Simulation summary

gaseous Mo(CF3)F5, name: pentafluoro(trifluoromethyl)molybdenum by ωB97X-D3(BJ) -> ∠(F–Mo–F)_max 141 degrees
gaseous MoMeF3⁻, quartet, anion of: trifluoro(methyl)molybdenum by ωB97X-D3(BJ) -> ∠(F–Mo–F)_max 133 degrees
gaseous MoMeF5, name: pentafluoro(methyl)molybdenum by ωB97X-D3(BJ) -> ∠(F–Mo–F)_max 141 degrees